Computed values

PET-OMat-S (machine-learned potential) predicts that Ba2LaNi3O7 (space group Pmmm) has a bulk modulus of 110 GPa.